According to BEEF-vdW, NbPtCu(11-20) surface (P-6m2) (8.6 Å film) (remark: doubtful: it includes the strain energy of another functional's geometry) has a γ_surf of 2.16 J m⁻².
At the HSE06 level, Rh2In2Sn(10-10) surface (P-3m1) (11.5 Å film) (remark: doubtful: it includes the strain energy of another functional's geometry) shows a γ_surf of 1.40 J m⁻².
According to WC, the (110) surface of VRuCoGa (F-43m) (4.1 Å film) (remark: doubtful: it includes the strain energy of another functional's geometry) has a γ_surf of 2.24 J m⁻².
At the MACE-MPA-0 (machine-learned potential) level, the (001) surface of Mg2Pd2Ga3 (C2/m) (18.6 Å film) shows a γ_surf of 1.04 J m⁻².
According to r2SCAN, the (100) surface of In4PAs2Sb (I-42m) (9.2 Å film) has a γ_surf of 0.99 J m⁻².
According to PBEsol+D3(BJ), the (100) surface of AgCl (P42/mnm) (3.5 Å film) (remark: doubtful: it includes the strain energy of another functional's geometry) has a γ_surf of 0.24 J m⁻².
At the r2SCAN level, cesium ozonide(100) surface (P2_1/c) (11.6 Å film) (remark: doubtful: it includes the strain energy of another functional's geometry) shows a γ_surf of 0.09 J m⁻².
According to PET-MAD-S 1.6 (machine-learned potential), AgAl3(110) surface (P4/nmm) (8.1 Å film) has a γ_surf of 1.14 J m⁻².
At the r2SCAN level, Ti5WGe2Si2(100) surface (Cmmm) (3.5 Å film) shows a γ_surf of 1.82 J m⁻².
According to r2SCAN, the (110) surface of TiPd2Zn3 (P4mm) (6.7 Å film) has a γ_surf of 1.27 J m⁻².
According to HSE06, La2RhAl4Ge2(100) surface (I4/mmm) (8.5 Å film) (remark: doubtful: it includes the strain energy of another functional's geometry) has a γ_surf of 1.25 J m⁻².
According to r2SCAN+SOC, TaNb2W3(110) surface (P4/mmm) (9.1 Å film) has a γ_surf of 2.94 J m⁻².